Simulation summary

formula	case	functional	remark	activation energy Ea (reference: reactants adsorbed separately) [eV]
the reaction Ru(acac)3* + O* → Ru(acac)2* + CH3C(O)2CHC(CH3)O* on Ru(10-11)	acac: acetylacetonate	rev-vdW-DF2	this method missed its lab check; close to its periodic image, so may depend on the cell's size; the barrier may be far too high, as the path may not begin at the reactant's lowest pose; only an estimate, as no saddle converged	2.46
surface reaction CHCHCHCHCH(ads) + O(ads) → CHCHCCHCH(ads) + OH(ads) on Mo(110)	-	RPBE//rev-vdW-DF2	-	1.51
reaction Ir(Cp)* + H* → Ir* + CpH* on Ir(211)	-	rev-vdW-DF2	this method missed its lab check; the saddle is mainly another motion than the bond's breaking	1.52
cyclo[C(CH₂)CHCHCHCH](ads) + O(ads) → cyclo[C(CH)CHCHCHCH](ads) + OH(ads) on Rh(211)	-	RPBE//rev-vdW-DF2	-	1.37